With r2SCAN, we obtain for MgZn2WN4 (I-42m) a square root of the per-axis mean-square displacement (MSD) of Mg at 298 K of 0.078 angstrom, a square root of the per-axis mean-square displacement (MSD) of Zn at 298 K of 0.078 angstrom, a square root of the per-axis mean-square displacement (MSD) of W at 298 K of 0.056 angstrom and a square root of the per-axis mean-square displacement (MSD) of N at 298 K of 0.074 angstrom.
With r²SCAN+U, we obtain for double perovskite Y2CoMnO6 a phonon contribution to the Helmholtz free energy (T = 50 K) of 65 meV per atom, a phonon contribution to the Helmholtz free energy (T = 100 K) of 64 meV per atom, a phonon contribution to the Helmholtz free energy (T = 200 K) of 56 meV per atom, a phonon contribution to the Helmholtz free energy (T = 298 K) of 41 meV per atom, a phonon contribution to the Helmholtz free energy (T = 600 K) of -42 meV per atom and a phonon contribution to the Helmholtz free energy (T = 1000 K) of -208 meV per atom.
Calculations on p-type carriers in CaH2P2O7 (calcium dihydrogen pyrophosphate) (C2/c) with HSE06+SOC (remark: The holes are so heavy that they may hop rather than move in bands, which the calculation assumes) yield a Seebeck coefficient α for a doping density of 1e+18/cm³ at 900 K of 851 μV/K, a Seebeck coefficient α for a doping density of 1e+19/cm³ at 900 K of 652 μV/K, a Seebeck coefficient α for a doping density of 1e+20/cm³ at 900 K of 454 μV/K and a Seebeck coefficient α for a doping density of 1e+21/cm³ at 900 K of 255 μV/K.
With HSE06+SOC, we obtain for p-type carriers in CsCl-type TiFe a peak τ-scaled power factor σS²/τ at 300 K of 0.19 ×10¹⁰ W/(m K² s), a peak τ-scaled power factor σS²/τ at 600 K of 1.6 ×10¹⁰ W/(m K² s) and a peak τ-scaled power factor σS²/τ at 900 K of 5.9 ×10¹⁰ W/(m K² s).
Calculations on SrCa3Ge2 (Pmc21) with r2SCAN yield a Sr a-axis RMS displacement at 298 K of 0.122 angstrom, a r.m.s. amplitude of vibration of strontium parallel to the b axis at 298 K of 0.117 angstrom, an rms displacement of Sr along c at 298 K of 0.107 angstrom, a Ca a-axis RMS displacement at 298 K of 0.120 angstrom, a r.m.s. amplitude of vibration of calcium parallel to the b axis at 298 K of 0.113 angstrom and an rms displacement of Ca along c at 298 K of 0.123 angstrom.
Calculations on Ba3Er2Cu2PtO10 (C2/m) (at 300 K) with r2SCAN yield a force from third-order IFCs as % of that from second-order IFCs at classical thermal displacements of 16, a percentage of the inverse lifetime of heat-carrying phonons due to four-phonon collisions of 6 and a percent of lattice heat conduction due to interband phonon tunneling of 8.
Calculations on C4H6CaN6O8P2 (P21/c) with r²SCAN+rVV10 (remark: without LO-TO splitting) yield an ω_max(Γ) of 3401 cm-1.
Calculations on MgScCrS4 (Imma) with r2SCAN (remark: without LO-TO splitting) yield an ω_max(Γ) of 383 cm-1.